{"formula": "Si–Ge hydrolysis (cluster: SiH(GeH3)2-GeH3, model for: SiGe, reagent and solvent: water)", "case": "3 further explicit waters, in pure water, an alternative to the lowest path found, direct path with no adduct", "xc": "ωB97M-V/C-PCM//B3LYP-D4", "remark": "this method missed its lab check; rough, as a constrained structure stands in for a saddle; ωB97M-V's barriers for Ge and SiGe are far above those from measured etch rates", "Gibbs free energy of activation ΔG‡ at 25 °C for the greatest climb from the reactants or any previously reached minimum [kJ/mol]": 155.3}